DFT results

Crystal; Method; Remark; Energy relative to the R3m phase [meV per atom]
rocksalt CSi; rSCAN; doubtful: it includes the strain energy of another functional's geometry; 822.8